Simulation summary

The (100) surface of Rb4IrO4 in I4/m (16.3 Å film) was studied in HISS (remark: not the ground state), where its net magnetization equals 0.33 μB/atom.